{"compound": "the reaction cyclo[CCHCHCH(O)CHCH]* + O* → cyclo[CCCHCH(O)CHCH]* + OH* on Ru(10-15)", "method": "rev-vdW-DF2", "remark": "not checked against measurements", "ΔE of reaction with adsorbates at infinite separation [eV]": 0.30}
{"compound": "surface reaction CH₃C(C)O(ads) + O(ads) → CH₂C(C)O(ads) + OH(ads) on Mo(321)", "method": "r²SCAN+rVV10//rev-vdW-DF2", "remark": "not checked against measurements", "ΔE of reaction with adsorbates at infinite separation [eV]": 0.63}
{"compound": "amorphous SiO2 with 4.1 OH per nm²", "system": "reaction O-H* + PH2(tBu) → O-PH2* + isobutane (PH2(tBu) = (tert-butyl)phosphine), 1.45 nm² cell", "method": "optB88-vdW//r²SCAN+rVV10", "remark": "not checked against measurements; one patch of a glass that a learned potential made; the slab has a lower form", "reaction energy including product desorption, relative to the separated reactants [eV]": -0.48}